Computed values

Within PBEsol, substitutional bismuth on the gold site ($\mathrm{Bi_{Au}}$) in Mn$_{2}$AuS$_{4}$ [Fd$\bar{3}$m, No. 227] (site fraction 1/4) is found to have a cell length a of 9.891 Å, an average distance from the dopant site to its 4 nearest neighbors of 2.584 Å and a volume change per atom of 3.031 %.

N substituting for O (site 1 of 6) in WMoO6 [Pm] (1 in 24) was studied in rev-vdW-DF2 (remark: doubtful), where its total spin moment per cell equals 1 μB and its largest on-site spin moment equals 0.498 μB.

Nb$_{5}$Mo$_{4}$Cu [P4/mmm, No. 123] was studied in PBEsol, where its D(E) averaged from about 0.2 eV below to about 0.2 eV above E$_{F}$ equals 0.741 states/eV per atom, its shear modulus (VRH average) equals 79.60 GPa, its modulus of elasticity (Hill average) equals 213.0 GPa, its C$_{11}$ equals 368.4 GPa, its C$_{12}$ equals 156.8 GPa and its C$_{13}$ equals 145.4 GPa.

Substitutional chromium on the boron site ($\mathrm{Cr_{B}}$) in zinc blende BN (site fraction 1/27) was studied in TASK, where its total spin moment per cell equals 3 μB and its largest on-site spin moment equals 2.705 μB.

Within v2-sregTM, a (110)-oriented slab of Sr$_{2}$MgAu (around 8 Å in thickness, indices relative to the ordered structure's axes, outermost Au exchanged for Pt) is found to have an electron work function of 2.67 eV.

Substitutional tin on the titanium site ($\mathrm{Sn_{Ti}}$) in TiPdTe$_{4}$ [P$\bar{3}$m1, No. 164] (site fraction 1/4) was studied in HSE06 (remark: doubtful: it includes the strain energy of another functional's geometry), where its substitution energy E$_{sub}$ equals 1.91 eV.

Within HSE06, Zr$_{3}$Rh$_{2}$PdAl$_{3}$ [P$\bar{6}$2m, No. 189] is found to have a computed VBM–CBM gap of 0.00 eV.

Au2CuZn4 [R-3m] was studied in BLYP, where its D(E) averaged from about 0.2 eV below to about 0.2 eV above E$_{F}$ equals 0.276 states/eV per atom.

a Sc$_{5}$Ag$_{4}$Zn(110) slab [P4/mmm, No. 123] (4.8 Å thick) was studied in HSE06 (remark: doubtful: it includes the strain energy of another functional's geometry), where its γ$_{surf}$ equals 1.28 J/m².

Within PBEsol+DMFT, a neutral vacancy on the aluminum sublattice ($\mathrm{V_{Al}}$) in AuCu$_{2}$AlS$_{4}$ [I$\bar{4}$2m, No. 121] (periodic cell with 32 atoms) is found to have a maximum dynamically screened moment of a d shell in the paramagnetic state of 0.018 μB and a largest equal-time local magnetic moment of any d shell of 0.450 μB.

Within r2SCAN+rVV10, Sb substituting for W in WMo2Se2Te4 [P-6m2] (1 in 4) is found to have a substitution energy E$_{sub}$ of 3.01 eV.

Within LDA, a (100)-oriented slab of NiAl$_{2}$ (~13 Å thick ({111} of the parent cubic lattice), outermost Al replaced by Ga) (remark: doubtful) is found to have a D(E) averaged from about 0.2 eV below to about 0.2 eV above E$_{F}$ of 0.555 states/eV per atom.

TaMoN2 [P-6m2] was studied in PBEsol, where its K$_{0}$ equals 365 GPa.

LaYAl$_{2}$ [P4/mmm, No. 123] was studied in r²SCAN, where its ΔH$_{f}$ equals -0.43 eV per atom.

A neutral vacancy on the antimony sublattice ($\mathrm{V_{Sb}}$) in InB$_{4}$PSb$_{4}$ [I$\bar{4}$, No. 82] (30 atoms per supercell, pure elements as reference) was studied in N12 (remark: doubtful: it includes the strain energy of another functional's geometry), where its formation energy equals 1.76 eV.

Substitutional sodium on the zirconium site ($\mathrm{Na_{Zr}}$) in Al$_{4}$Zr$_{2}$C$_{5}$ [R$\bar{3}$m, No. 166] (site fraction 1/6) was studied in optPBE-vdW (remark: doubtful: it includes the strain energy of another functional's geometry), where its substitution energy E$_{sub}$ equals 5.90 eV.